Relaxed structures from a DFT study of Zn on Al's site in InAl3As4 (P-43m)

They can include metastable forms and reference structures, such as a clean host or a free molecule. Learned potentials proposed many of the starting structures, and made any amorphous part.

A periodic cell (Al17As24In6Zn, charge -1), relaxed in r2SCAN with forces of up to 0.18 eV/Å left:
48
Lattice="-5.7807 -5.7807 5.7807 -5.7807 5.7807 5.7807 -5.7807 0 -11.5614" pbc="T T T"
Al -8.668 0 -8.637
As -10.06 -1.516 -7.269
As -7.282 1.511 -7.301
Al -8.677 -2.926 -5.768
In -5.811 0.006 -5.791
Al -8.667 2.854 -5.797
As -10.06 -4.263 -4.255
As -13.067 -1.521 -4.259
As -7.295 -1.51 -4.27
As -10.061 1.498 -4.269
Zn -11.567 -2.895 -2.892
Al -5.795 -2.889 -2.885
Al -8.683 -0.01 -2.864
Al -2.892 0.006 -2.891
Al -11.564 2.886 -2.891
As -7.3 -4.279 -1.506
As -10.061 -1.522 -1.522
As -4.28 -1.503 -1.505
As -13.064 1.496 -1.512
As -7.282 1.518 -1.509
As -10.059 4.282 -1.508
Al -8.683 -2.863 -0.012
In -17.306 0.01 0.018
In -11.539 -0.018 -0.021
In -5.785 0.008 0.005
Al -8.678 2.897 -0.003
As -10.054 -4.279 1.492
As -13.066 -1.516 1.487
As -7.287 -1.506 1.516
As -1.506 -1.496 1.507
As -10.066 1.515 1.508
As -4.266 1.502 1.507
As -7.285 4.277 1.505
Al -11.559 -2.888 2.872
Al -5.787 -2.889 2.909
Al -14.458 -0.002 2.857
Al -8.673 0.013 2.89
Al -5.772 2.892 2.887
As -7.289 -4.282 4.29
As -10.06 -1.506 4.265
As -7.279 1.512 4.273
As -4.27 4.271 4.271
Al -8.664 -2.865 5.79
In -11.561 0.008 5.775
In -5.805 -0.02 5.803
Al -8.666 2.897 5.782
As -10.063 1.518 7.289
Al -8.664 -0.01 8.645

A periodic cell (Al17As24In6Zn, charge +1), relaxed in r2SCAN with forces of up to 0.14 eV/Å left:
48
Lattice="-5.7807 -5.7807 5.7807 -5.7807 5.7807 5.7807 -5.7807 0 -11.5614" pbc="T T T"
Al -8.681 -0.027 -8.641
As -7.304 1.523 -7.318
Al -8.673 -2.902 -5.768
In -5.792 0.004 -5.811
Al -8.669 2.868 -5.792
In -11.549 -5.771 -5.746
In -11.569 -0.023 -5.748
As -7.287 -1.492 -4.285
As -10.064 1.519 -4.279
As -10.035 -4.251 -4.235
As -13.094 -1.484 -4.237
Zn -11.572 -2.916 -2.897
Al -5.802 -2.894 -2.907
Al -8.652 0.018 -2.897
Al -2.893 -0.019 -2.892
Al -11.565 2.892 -2.892
As -7.29 -4.29 -1.526
As -15.836 -1.493 -1.491
As -10.028 -1.484 -1.542
As -4.291 -1.509 -1.522
As -13.066 1.521 -1.502
As -7.27 1.527 -1.51
As -10.054 4.278 -1.508
Al -8.668 -2.903 -0.034
In -11.564 -0.026 -0.034
In -5.774 0.001 0.003
Al -8.663 2.893 0
As -10.047 -4.269 1.488
As -13.051 -1.521 1.486
As -7.292 -1.505 1.492
As -1.513 -1.497 1.506
As -10.046 1.509 1.509
As -4.274 1.494 1.525
As -7.273 4.275 1.518
Al -11.541 -2.895 2.883
Al -5.804 -2.897 2.899
Al -14.443 -0.034 2.863
Al -8.67 -0.026 2.891
Al -5.766 2.89 2.906
As -7.299 -4.27 4.294
As -10.051 -1.506 4.287
As -4.296 -1.518 4.294
As -7.296 1.513 4.275
Al -8.676 -2.897 5.815
In -11.567 -0.001 5.775
Al -8.682 2.894 5.781
As -10.076 1.527 7.29
Al -8.693 0.016 8.676

A periodic cell (Al17As24In6Zn, atomic moments summing to 0.6 μB), relaxed in r2SCAN with forces of up to 0.16 eV/Å left:
48
Lattice="-5.7807 -5.7807 5.7807 -5.7807 5.7807 5.7807 -5.7807 0 -11.5614" pbc="T T T"
Al -8.676 -0.014 -8.643
As -10.068 -1.516 -7.269
As -7.296 1.516 -7.311
In -11.539 -5.769 -5.756
Al -8.674 -2.913 -5.77
In -11.574 -0.02 -5.751
In -5.799 0.004 -5.8
Al -8.669 2.861 -5.794
As -7.293 -1.502 -4.276
As -10.061 1.508 -4.272
As -10.045 -4.257 -4.245
As -13.082 -1.503 -4.245
Zn -11.566 -2.905 -2.89
Al -5.798 -2.891 -2.895
Al -8.664 0.008 -2.882
Al -2.892 -0.006 -2.891
Al -11.564 2.889 -2.892
As -7.294 -4.285 -1.515
As -15.832 -1.501 -1.501
As -10.043 -1.5 -1.534
As -4.285 -1.506 -1.512
As -13.067 1.51 -1.508
As -7.275 1.523 -1.509
As -10.055 4.28 -1.51
Al -8.675 -2.886 -0.023
In -11.557 -0.021 -0.028
In -5.782 0.003 0.006
Al -8.67 2.895 -0.002
As -10.05 -4.274 1.491
As -13.06 -1.52 1.488
As -7.292 -1.506 1.504
As -1.509 -1.497 1.506
As -10.059 1.511 1.505
As -4.272 1.496 1.515
As -7.279 4.275 1.511
Al -11.551 -2.892 2.877
Al -5.794 -2.893 2.902
Al -14.449 -0.016 2.861
Al -8.673 -0.005 2.89
Al -5.769 2.891 2.896
As -7.293 -4.276 4.291
As -10.053 -1.507 4.276
As -7.287 1.51 4.275
Al -8.67 -2.885 5.803
In -11.564 0.003 5.774
Al -8.673 2.895 5.782
As -10.07 1.522 7.288
Al -8.681 0.007 8.662

A periodic cell (Al35As48In12Zn, charge -1), relaxed in r2SCAN:
96
Lattice="5.7807 11.5614 5.7807 5.7807 5.7807 -11.5614 -5.7807 11.5614 -5.7807" pbc="T T T"
As 1.519 18.855 -15.821
Al 0.002 14.457 -14.45
Al 2.884 23.101 -14.426
As 4.268 13.072 -13.071
As 1.5 15.847 -13.065
As 4.265 18.85 -13.075
In 0.005 11.571 -11.566
Al -2.891 14.45 -11.551
Al 2.883 14.455 -11.567
In -0.031 17.369 -11.584
Al 2.88 20.253 -11.572
In 5.775 23.134 -11.56
Al 2.902 8.691 -11.545
In 5.75 11.547 -11.542
As 1.51 13.072 -10.052
As -1.499 15.835 -10.054
As 4.282 15.833 -10.062
As 1.51 18.845 -10.061
As 4.283 21.615 -10.057
As 4.271 10.045 -10.048
As 7.292 18.843 -10.047
Al 0.01 8.667 -8.67
Zn 5.776 8.664 -8.667
Al -2.881 11.547 -8.668
Al 2.899 11.539 -8.694
Al 0.002 14.448 -8.676
Al 5.783 14.441 -8.67
Al 2.887 17.333 -8.679
Al 0.001 20.228 -8.68
Al 5.783 20.235 -8.67
Al 2.894 23.117 -8.673
Al 8.67 23.117 -8.667
Al 2.898 5.777 -8.642
As 4.254 7.295 -7.3
As 7.291 10.044 -7.293
As 1.51 10.051 -7.281
As -1.503 13.07 -7.298
As 4.271 13.059 -7.294
As 1.505 15.833 -7.283
As 7.285 15.832 -7.28
As 4.271 18.846 -7.296
As 10.051 18.849 -7.282
As 1.504 21.616 -7.284
As 7.283 21.612 -7.286
As 4.267 24.635 -7.29
In 0.003 5.785 -5.775
Al 2.897 8.639 -5.786
Al -2.885 8.669 -5.782
In 5.811 11.548 -5.802
In -5.751 11.588 -5.76
In 0.001 11.56 -5.788
Al -2.897 14.42 -5.766
Al 2.895 14.44 -5.784
Al 8.681 14.455 -5.768
In -0.004 17.343 -5.779
In 5.787 17.351 -5.777
Al 2.894 20.228 -5.782
As 1.508 7.28 -4.256
As -1.493 10.048 -4.278
As 4.282 10.053 -4.29
As 1.51 13.063 -4.27
As 7.289 13.069 -4.269
As -1.504 15.834 -4.279
As 4.28 15.832 -4.281
As 10.064 15.848 -4.275
As 1.512 18.846 -4.273
As 7.296 18.844 -4.269
As 4.286 21.613 -4.285
Al 0.002 2.886 -2.879
Al 2.885 5.759 -2.881
Al -0.001 8.661 -2.887
Al 2.892 11.541 -2.896
Al -2.898 11.561 -2.916
Al -0.003 14.448 -2.89
Al 5.781 14.444 -2.887
Al 2.892 17.329 -2.89
Al 0.008 20.232 -2.887
As 1.501 4.269 -1.487
As 4.27 7.287 -1.513
As 1.501 10.051 -1.5
As 4.262 13.065 -1.513
As 1.501 15.836 -1.498
As 7.275 15.825 -1.498
As 4.272 18.844 -1.513
As -1.508 18.859 -1.514
As 1.505 21.616 -1.503
Al 2.886 8.66 0.006
In -0.005 11.572 -0.005
In 5.78 11.567 -0.001
Al 2.889 14.447 0.006
As 1.51 7.275 1.511
As 4.281 10.052 1.502
As 7.291 13.059 1.516
As 4.278 15.833 1.506
As 1.512 18.85 1.508
Al 2.898 11.552 2.9

A periodic cell (Al35As48In12Zn, atomic moments summing to 0.6 μB), relaxed in r2SCAN:
96
Lattice="5.7807 11.5614 5.7807 5.7807 5.7807 -11.5614 -5.7807 11.5614 -5.7807" pbc="T T T"
As 1.519 18.852 -15.819
Al 0.002 14.46 -14.45
Al 2.89 11.563 -14.447
Al 2.888 23.122 -14.423
As 4.272 13.073 -13.067
As 1.5 15.846 -13.064
In 0.004 11.578 -11.566
Al 2.887 14.463 -11.565
In -0.027 17.374 -11.583
Al 2.885 20.257 -11.57
In 5.776 23.137 -11.56
Al 2.899 8.7 -11.545
In 5.751 11.559 -11.534
As 1.505 13.08 -10.054
As -1.504 15.838 -10.051
As 4.281 15.839 -10.061
As 1.507 18.847 -10.062
As 4.282 21.617 -10.056
As 4.269 10.044 -10.041
As 7.288 13.063 -10.05
As 7.291 18.849 -10.049
Al 2.89 5.783 -8.652
Al 0.003 8.675 -8.671
Zn 5.776 8.676 -8.665
Al -2.885 11.564 -8.664
Al 2.897 11.561 -8.693
Al 0.002 14.461 -8.671
Al 5.785 14.457 -8.67
Al 2.89 17.345 -8.677
Al 8.679 17.345 -8.662
Al 0.006 20.236 -8.68
Al 5.785 20.242 -8.67
Al 2.895 23.125 -8.675
As 4.256 7.288 -7.303
As 7.299 10.039 -7.3
As 1.511 10.055 -7.289
As -1.506 13.078 -7.286
As 4.278 13.066 -7.293
As 1.505 15.841 -7.282
As 7.288 15.84 -7.28
As 4.273 18.855 -7.294
As 10.054 18.855 -7.279
As 1.504 21.621 -7.286
As 7.283 21.618 -7.285
As 4.267 24.64 -7.289
Al 2.887 2.895 -5.774
In 0.002 5.789 -5.778
Al -2.887 8.676 -5.779
Al 2.9 8.659 -5.791
In -5.757 11.596 -5.759
In 0.001 11.569 -5.787
In 5.811 11.553 -5.809
Al -2.899 14.447 -5.76
Al 2.895 14.451 -5.784
Al 8.677 14.463 -5.769
In -0.004 17.354 -5.777
In 5.784 17.358 -5.779
Al 2.894 20.238 -5.782
As 1.509 7.287 -4.268
As -1.49 10.05 -4.278
As 4.284 10.055 -4.291
As 1.511 13.067 -4.277
As 7.288 13.068 -4.276
As -1.502 15.84 -4.271
As 4.279 15.837 -4.283
As 10.064 15.848 -4.276
As 1.512 18.852 -4.274
As 7.292 18.852 -4.272
As 4.282 21.624 -4.281
Al 0.002 2.896 -2.879
Al 2.888 5.78 -2.883
Al 0.004 8.67 -2.885
Al -2.891 11.568 -2.906
Al 2.894 11.553 -2.897
Al 5.778 14.448 -2.894
Al 0.002 14.453 -2.888
Al 2.891 17.339 -2.889
Al 0.007 20.24 -2.887
As 1.5 4.279 -1.487
As 4.273 7.295 -1.509
As 1.508 10.053 -1.501
As -1.51 13.073 -1.509
As 4.266 13.07 -1.513
As 1.504 15.839 -1.499
As 7.273 15.826 -1.503
As 4.273 18.849 -1.509
As -1.504 18.866 -1.507
As 1.506 21.62 -1.503
Al 2.891 8.671 0.008
In 0.001 11.576 -0.004
In 5.781 11.573 -0.003
Al 2.891 14.453 0.005
As 4.282 10.06 1.506
As 7.286 13.067 1.515
As 4.278 15.838 1.507
As 1.511 18.853 1.507

A periodic cell (Al17As24In6Zn, charge +1), relaxed in HSE06:
48
Lattice="-5.7807 -5.7807 5.7807 -5.7807 5.7807 5.7807 -5.7807 0 -11.5614" pbc="T T T"
In -5.779 -0.002 -11.532
As -7.326 1.503 -7.307
Al -8.671 -2.898 -5.768
In -11.558 -0.018 -5.754
In -5.784 -0.001 -5.811
Al -8.672 2.874 -5.787
As -7.285 -1.493 -4.286
As -10.063 1.519 -4.278
As -10.021 -4.271 -4.246
Zn -11.575 -2.923 -2.895
Al -5.799 -2.893 -2.906
Al -8.64 0.029 -2.904
Al -2.892 -0.015 -2.89
Al -11.564 2.892 -2.891
As -7.281 -4.291 -1.521
As -15.835 -1.495 -1.493
As -10.006 -1.467 -1.533
As -4.287 -1.509 -1.521
As -13.067 1.523 -1.501
As -7.267 1.525 -1.504
As -10.052 4.276 -1.509
Al -8.66 -2.909 -0.028
In -11.57 -0.023 -0.037
In -5.773 -0.001 0.001
Al -8.661 2.896 -0.001
As -10.049 -4.27 1.489
As -13.048 -1.52 1.487
As -7.291 -1.498 1.493
As -1.514 -1.501 1.509
As -10.047 1.509 1.502
As -4.285 1.492 1.523
As -7.275 4.278 1.518
Al -11.541 -2.895 2.885
Al -5.806 -2.897 2.895
Al -14.433 -0.037 2.871
Al -8.672 -0.02 2.89
Al -2.913 -0.033 2.913
Al -5.771 2.891 2.905
As -7.298 -4.267 4.298
As -10.051 -1.503 4.285
As -4.299 -1.522 4.292
As -7.297 1.511 4.28
Al -8.684 -2.901 5.815
In -11.566 -0.005 5.775
Al -8.683 2.896 5.784
As -7.328 -1.463 7.314
As -10.081 1.526 7.284
Al -8.702 0.028 8.68

A periodic cell (Al17As24In6Zn, net moment 1 μB), relaxed in HSE06:
48
Lattice="-5.7807 -5.7807 5.7807 -5.7807 5.7807 5.7807 -5.7807 0 -11.5614" pbc="T T T"
As -7.294 -1.485 -10.037
Al -8.69 0.008 -8.632
As -10.073 -1.514 -7.264
As -7.318 1.497 -7.256
Al -8.65 -2.891 -5.782
In -5.782 0.008 -5.799
Al -8.694 2.864 -5.774
In -11.575 -5.747 -5.742
As -7.26 -1.508 -4.288
As -10.081 1.491 -4.272
As -10 -4.246 -4.244
Zn -11.677 -2.916 -2.914
Al -8.643 0.008 -2.919
Al -2.891 -0.001 -2.886
Al -11.558 2.893 -2.892
As -7.262 -4.296 -1.5
As -15.843 -1.481 -1.482
As -9.979 -1.519 -1.516
As -4.281 -1.51 -1.509
As -13.061 1.499 -1.52
As -7.27 1.509 -1.514
As -10.052 4.282 -1.512
Al -8.635 -2.91 0.006
In -11.583 -0.048 -0.049
In -5.776 0.004 0.003
Al -8.67 2.89 -0.016
As -10.045 -4.282 1.493
As -13.067 -1.523 1.488
As -7.273 -1.503 1.512
As -10.06 1.479 1.469
As -4.282 1.51 1.515
As -7.288 4.277 1.501
Al -11.544 -2.89 2.873
Al -5.786 -2.895 2.911
Al -14.428 -0.009 2.889
Al -8.671 0.001 2.884
Al -11.561 2.875 2.881
Al -5.789 2.905 2.903
As -7.3 -4.269 4.299
As -10.06 -1.504 4.262
As -7.293 1.514 4.275
Al -8.686 -2.862 5.794
In -11.547 -0.013 5.785
In -5.814 -0.013 5.788
Al -8.672 2.9 5.787
As -7.323 -1.484 7.282
As -10.073 1.52 7.287
Al -8.688 0.01 8.653

A periodic cell (Al17As24In6Zn, charge -1), relaxed in HSE06:
48
Lattice="-5.7807 -5.7807 5.7807 -5.7807 5.7807 5.7807 -5.7807 0 -11.5614" pbc="T T T"
As -7.286 -1.496 -10.053
Al -8.672 0 -8.639
As -10.062 -1.518 -7.272
As -7.297 1.5 -7.288
Al -8.675 -2.922 -5.767
In -5.813 0.003 -5.795
Al -8.67 2.858 -5.792
As -10.05 -4.281 -4.273
As -7.29 -1.508 -4.268
As -10.064 1.498 -4.272
Zn -11.565 -2.894 -2.892
Al -5.791 -2.891 -2.887
Al -8.68 -0.005 -2.867
Al -2.891 0.009 -2.889
Al -11.564 2.885 -2.89
As -7.293 -4.279 -1.502
As -10.043 -1.509 -1.507
As -4.279 -1.503 -1.505
As -13.064 1.499 -1.508
As -7.279 1.514 -1.503
As -10.058 4.282 -1.508
Al -8.678 -2.867 -0.005
In -17.31 0.001 0.01
In -11.539 -0.017 -0.021
In -5.781 0.004 0.005
Al -8.676 2.897 -0.003
As -10.059 -4.283 1.493
As -13.063 -1.513 1.49
As -7.284 -1.5 1.515
As -10.064 1.512 1.504
As -4.272 1.502 1.505
As -7.285 4.281 1.504
Al -11.561 -2.89 2.875
Al -5.788 -2.89 2.904
Al -14.454 0.001 2.86
Al -8.673 0.015 2.891
Al -5.776 2.891 2.887
As -7.287 -4.282 4.29
As -10.06 -1.503 4.264
As -7.282 1.513 4.278
As -4.272 4.269 4.268
Al -8.668 -2.867 5.788
In -11.56 0.003 5.774
In -5.803 -0.018 5.797
Al -8.669 2.899 5.786
As -7.3 -1.506 7.285
As -10.067 1.514 7.286
Al -8.666 -0.006 8.648

A periodic cell (Al17As24In6Zn, charge +1), relaxed in DD-RSH-CAM:
48
Lattice="-5.7807 -5.7807 5.7807 -5.7807 5.7807 5.7807 -5.7807 0 -11.5614" pbc="T T T"
In -5.778 -0.003 -11.534
As -7.337 1.498 -7.299
Al -8.666 -2.899 -5.773
In -11.56 -0.016 -5.757
In -5.785 -0.002 -5.808
Al -8.677 2.873 -5.783
As -10.009 -4.276 -4.254
As -7.286 -1.494 -4.286
As -10.065 1.518 -4.273
Zn -11.575 -2.92 -2.894
Al -5.801 -2.893 -2.905
Al -8.637 0.029 -2.902
Al -2.892 -0.018 -2.89
Al -11.564 2.894 -2.891
As -7.283 -4.292 -1.52
As -15.834 -1.497 -1.494
As -9.994 -1.461 -1.52
As -4.287 -1.511 -1.523
As -13.066 1.521 -1.505
As -7.266 1.529 -1.504
As -10.051 4.276 -1.509
Al -8.655 -2.908 -0.024
In -11.568 -0.02 -0.034
In -5.772 -0.002 0
Al -8.661 2.897 -0.001
As -10.046 -4.27 1.49
As -13.047 -1.523 1.486
As -7.288 -1.497 1.496
As -1.515 -1.5 1.509
As -10.045 1.513 1.506
As -4.283 1.491 1.522
As -7.275 4.277 1.519
Al -11.54 -2.896 2.883
Al -5.807 -2.898 2.897
Al -14.43 -0.041 2.869
Al -8.672 -0.021 2.891
Al -2.915 -0.037 2.915
Al -5.769 2.891 2.904
As -7.301 -4.267 4.297
As -10.053 -1.502 4.281
As -4.299 -1.525 4.293
As -7.3 1.516 4.276
Al -8.689 -2.9 5.81
In -11.567 -0.006 5.775
Al -8.683 2.897 5.783
As -7.341 -1.456 7.301
As -10.082 1.53 7.284
Al -8.705 0.028 8.678

A periodic cell (Al17As24In6Zn, net moment 1 μB), relaxed in DD-RSH-CAM with forces of up to 0.17 eV/Å left:
48
Lattice="-5.7807 -5.7807 5.7807 -5.7807 5.7807 5.7807 -5.7807 0 -11.5614" pbc="T T T"
As -7.299 -1.495 -10.039
Al -8.693 -0.005 -8.633
As -7.331 1.478 -7.258
Al -8.652 -2.891 -5.774
In -5.793 0.001 -5.799
Al -8.689 2.862 -5.782
In -11.571 -5.759 -5.745
As -9.984 -4.274 -4.255
As -7.267 -1.51 -4.275
As -10.076 1.503 -4.273
Zn -11.638 -2.914 -2.902
Al -8.633 0.029 -2.916
Al -2.893 0 -2.885
Al -11.561 2.894 -2.893
As -7.27 -4.298 -1.506
As -15.835 -1.49 -1.5
As -9.955 -1.486 -1.505
As -4.28 -1.513 -1.513
As -13.068 1.51 -1.521
As -7.265 1.524 -1.515
As -10.052 4.276 -1.511
Al -8.64 -2.916 0.003
In -11.589 -0.038 -0.046
In -5.779 0.004 0.001
Al -8.669 2.893 -0.013
As -10.047 -4.287 1.491
As -13.063 -1.533 1.488
As -7.283 -1.505 1.514
As -10.056 1.488 1.482
As -4.278 1.504 1.516
As -7.29 4.278 1.505
Al -11.536 -2.891 2.871
Al -5.801 -2.895 2.914
Al -14.424 -0.025 2.885
Al -8.671 -0.002 2.889
Al -11.568 2.877 2.886
Al -5.784 2.901 2.895
As -7.307 -4.272 4.301
As -10.055 -1.508 4.261
As -4.296 -1.523 4.295
As -7.294 1.518 4.268
Al -8.684 -2.864 5.801
In -11.547 -0.012 5.783
In -5.805 -0.007 5.788
Al -8.675 2.897 5.786
As -7.336 -1.461 7.281
As -10.084 1.533 7.29
Al -8.696 0.027 8.648

A periodic cell (Al17As24In6Zn, charge -1), relaxed in DD-RSH-CAM:
48
Lattice="-5.7807 -5.7807 5.7807 -5.7807 5.7807 5.7807 -5.7807 0 -11.5614" pbc="T T T"
Al -8.678 -0.004 -8.64
As -10.063 -1.521 -7.271
As -7.308 1.492 -7.281
Al -8.67 -2.922 -5.77
In -5.813 0 -5.793
Al -8.674 2.857 -5.789
As -10.039 -4.288 -4.28
As -7.291 -1.509 -4.267
As -10.066 1.498 -4.269
Zn -11.565 -2.893 -2.892
Al -5.792 -2.891 -2.886
Al -8.675 -0.001 -2.866
Al -2.892 0.008 -2.889
Al -11.565 2.887 -2.89
As -7.293 -4.28 -1.501
As -10.031 -1.501 -1.499
As -4.278 -1.504 -1.506
As -13.063 1.498 -1.511
As -7.276 1.517 -1.501
As -10.056 4.282 -1.509
Al -8.673 -2.866 -0.001
In -17.311 -0.001 0.007
In -11.539 -0.015 -0.018
In -5.781 0.003 0.004
Al -8.676 2.898 -0.002
As -10.056 -4.283 1.493
As -13.062 -1.516 1.488
As -7.282 -1.498 1.518
As -1.506 -1.496 1.508
As -10.063 1.514 1.506
As -4.272 1.502 1.505
As -7.286 4.281 1.505
Al -11.56 -2.891 2.874
Al -5.789 -2.891 2.906
Al -14.449 -0.003 2.86
Al -8.673 0.016 2.891
Al -5.776 2.891 2.886
As -7.29 -4.282 4.29
As -10.062 -1.502 4.261
As -7.283 1.516 4.276
As -4.271 4.268 4.266
Al -8.673 -2.866 5.784
In -11.56 0.003 5.774
In -5.803 -0.015 5.794
Al -8.669 2.899 5.786
As -7.312 -1.498 7.278
As -10.069 1.517 7.284
Al -8.671 -0.002 8.647

A periodic cell (Al17As24In6Zn, atomic moments summing to 0.6 μB), relaxed in r2SCAN:
48
Lattice="-5.7807 -5.7807 5.7807 -5.7807 5.7807 5.7807 -5.7807 0 -11.5614" pbc="T T T"
As -7.295 -1.493 -10.039
Al -8.682 0.003 -8.633
As -10.072 -1.516 -7.268
As -7.309 1.501 -7.269
Al -8.659 -2.89 -5.77
In -5.787 0.007 -5.803
Al -8.682 2.867 -5.782
In -11.567 -5.756 -5.742
As -7.267 -1.501 -4.281
As -10.074 1.501 -4.276
As -10.011 -4.256 -4.245
Zn -11.65 -2.923 -2.913
Al -8.655 0.009 -2.91
Al -2.891 0.002 -2.886
Al -11.561 2.889 -2.892
As -7.267 -4.293 -1.507
As -15.837 -1.488 -1.495
As -9.996 -1.516 -1.521
As -4.28 -1.51 -1.514
As -13.068 1.508 -1.513
As -7.273 1.509 -1.516
As -10.053 4.277 -1.513
Al -8.649 -2.911 -0.005
In -11.578 -0.043 -0.05
In -5.775 0.005 0.003
Al -8.669 2.892 -0.016
As -10.05 -4.28 1.495
As -13.064 -1.519 1.491
As -7.283 -1.504 1.506
As -10.055 1.488 1.479
As -4.277 1.508 1.519
As -7.29 4.276 1.506
Al -11.545 -2.889 2.878
Al -5.791 -2.892 2.907
Al -14.435 -0.011 2.884
Al -8.67 0 2.888
Al -11.566 2.881 2.88
Al -5.787 2.9 2.902
As -7.297 -4.269 4.298
As -10.055 -1.506 4.266
As -7.293 1.513 4.277
Al -8.678 -2.866 5.801
In -11.551 -0.012 5.783
In -5.806 -0.015 5.794
Al -8.675 2.9 5.787
As -7.312 -1.487 7.295
As -10.074 1.521 7.29
Al -8.682 0.012 8.652
